Calculated properties

We ran r²SCAN+rVV10 with HSE06 band edges on the Rb vacancy (V_Rb) in Rb6InP3S14 (space group C2/c, #15) (Wyckoff site 8f, x = 0.09, y = 0.12, z = 0.09) (remark: further charges may be stable) and found that its zero phonon line (electron capture at charge 0) is 2.17 eV, its relaxation energy (electron capture at charge 0) is 0.84 eV, its mean phonon energy (electron capture at charge 0) is 38 meV, its lower bound on the Huang Rhys factor (electron capture at charge 0) is 22.0, its classical barrier to nonradiative capture (electron capture at charge 0) is 0.52 eV and its emission peak if radiative (electron capture at charge 0) is 1.33 eV.
When a complex of the Cu interstitial and substitutional In on the Hf site (Cu_i–In_Hf) in monoclinic HfO2 is calculated with hybrid DFT (HSE06) (remark: the host may rearrange around In_Hf–Cu_i(-2)), the metastable transition level above valence band (-1/-2) is 4.76 eV and the metastable transition level below conduction band (-1/-2) is 0.93 eV.
We ran DFT (r2SCAN) on a randomly substituted solid solution of NixCo1−xAl (x = 0.733) (space group Pm-3m, #221) and found that its mixing energy is 10.8 meV/atom, its interaction parameter is 0.111 eV per shared site, its net spin moment is 0.00 μB/atom, its density is 6.08 g/cm³ and its volume above Vegard's law is 0.7 %.
We ran DD-RSH-CAM on the Y self-interstitial (Y_i) in alpha-YSF (space group P4/nmm, #129) (remark: further charges may be stable) and found that its transition level above valence band (+3/+2) is 2.56 eV, its transition level below conduction band (+3/+2) is 0.21 eV, its transition level above valence band (+2/+1) is 2.68 eV, its transition level below conduction band (+2/+1) is 0.09 eV, its transition level above valence band (+1/0) is 2.75 eV and its transition level below conduction band (+1/0) is 0.02 eV.
When a (001)-oriented TiVN2 surface (space group P4/mmm, #123) (top layer TiN, then VN) is calculated with DFT (r2SCAN), the work function is 2.75 eV.
When a (0001)-oriented PtP2O6F2 surface (space group P-3, #147) (top layer F, then P, from the bulk band edges) is calculated with hybrid DFT (HSE06), the ionization energy is 9.04 eV.
When a (001)-oriented SrCa2LaTe4 surface (space group P2/m, #10) (top layer half a plane of SrCa, then 2 Te) is calculated with r²SCAN+rVV10, the work function is 2.66 eV.
When the (110) surface of MgHg2Te3 (space group Cmc21) (ending in Hg2Te2 over MgHgTe2, from the bulk band edges) is calculated with hybrid DFT (HSE06), the electron affinity is 4.43 eV.
We ran r²SCAN+rVV10 on a (001)-oriented BaYAgSe3 surface (space group P2_1/m, #11) (top layer Se, then YSe, from the bulk band edges) and found that its ionization energy is 5.19 eV.
We ran DFT (r2SCAN) on the (310) surface of Mg13Al14 (space group Im-3m) (ending in Al over 2 Al (out of MgAl3), Mg, Mg2Al2, MgAl (out of MgAl3) and 2 Mg) and found that its work function is 3.87 eV.
We ran hybrid DFT (HSE06) on V on Zn's site in CaZnOS (space group P63mc) and found that its transition level above valence band (+2/+1) is 0.48 eV, its transition level below conduction band (+2/+1) is 3.56 eV, its transition level above valence band (+1/0) is 2.58 eV and its transition level below conduction band (+1/0) is 1.46 eV.
We ran r²SCAN with HSE06 band edges on O vacancy in Ba2WO5 (space group Pnma) (site 4a at 0 0 0, in the growth that favours it most) (remark: further charges may be stable) and found that its formation energy with Fermi level at valence band top (charge +2) is -5.93 eV, its formation energy with Fermi level at valence band top (charge +1) is -2.47 eV and its formation energy with Fermi level at valence band top (charge 0) is 1.62 eV.